## Sc2Ru3Zn [R-3m]
r²SCAN results
ε2 at 3 eV excluding the intraband (Drude) term: 16
ε2 at 5 eV excluding the intraband (Drude) term: 6.9

## monoclinic vanadium sesquisulfide (V₂S₃) [P2₁/m]
r²SCAN results
spacing between the uppermost valence band and the next one of like spin: 0.19 eV

## trigonal calcium neptunium zirconium oxide CaNpZrO₆ [P3̄1c]
r2SCAN+U results
Vzz(Ca): 0.64 ×10²¹ V/m²
ηQ(Ca): 0.00
magnitude of the Ca quadrupole coupling constant: 0.635 MHz
highest zero-field quadrupole resonance frequency of the Ca nuclei: 0.136 MHz
Vzz(Zr): 7.76 ×10²¹ V/m²
ηQ(Zr): 0.00

## monoclinic RhSSe₂Th₄ [P2/m]
r2SCAN+rVV10 results
D(EF) with spin-orbit interaction: 0.60 per eV per atom

## tetragonal La₂Pt₄AuAl₃ intermetallic [P4̄m2]
r²SCAN results
mean Bader atomic volume of lanthanum: 20.7 Å³
mean Bader atomic volume of platinum: 27.3 Å³
mean Bader atomic volume of gold: 22.9 Å³
mean Bader atomic volume of aluminum: 7.9 Å³

## monoclinic caesium hexachloroniobate(V) (CsNbCl₆) [C2/c]
r2SCAN+rVV10 results
electron effective mass: 5.30 m₀

## monoclinic potassium silver yttrium chloride K₂AgYCl₆ [P2₁/c]
r2SCAN+rVV10 results
ΔE(VB1–VB2): 0.00 eV

## monoclinic CoNaO₆WY [P2₁]
r2SCAN+U results
mean Bader atomic volume of sodium: 8.0 Å³
mean Bader atomic volume of yttrium: 11.9 Å³
mean Bader atomic volume of cobalt: 9.1 Å³
mean Bader atomic volume of tungsten: 8.6 Å³
mean Bader atomic volume of oxygen: 12.9 Å³

## Nb6Mo [C2/m]
r²SCAN results
plasma energy ħω_p: 6.99 eV
root-mean-square Fermi velocity: 5.31 ×10⁵ m/s
product of electrical resistivity ρ and carrier mean free path λ: 5.79 ×10⁻¹⁶ Ω m²
lowest free-carrier plasma energy: 6.24 eV
ħω_p (max): 7.90 eV
ρλ along the most favorable axis: 4.45 ×10⁻¹⁶ Ω m²

## triclinic C₁₇H₁₂BrF₅N₂ [P1]
r2SCAN+rVV10 results
hole mass 19° off [111]: 8.4 m₀
hole mass 16° off [111̄]: 19 m₀
hole mass 20° off [11̄1̄]: 46 m₀

## Ag2Zn2Ga3 [C2/m]
r²SCAN results
unscreened free-electron (Drude) plasma energy: 7.52 eV
unscreened plasma energy (minimum over polarisation directions): 5.89 eV
lowest plasmon energy: 12.31 eV
localized surface plasmon resonance quality factor −ε1/ε2 at 633 nm: 1.1
absorptance averaged over the solar spectrum in the opaque limit: 20 %
daylight transmittance of a 10 nm film: 15 %

## CaPu2F11 [Ibam]
r2SCAN+U results
Vzz(Ca): 1.80 ×10²¹ V/m²
ηQ(Ca): 0.20
magnitude of the Ca quadrupole coupling constant: 1.78 MHz
highest zero-field quadrupole resonance frequency of the Ca nuclei: 0.379 MHz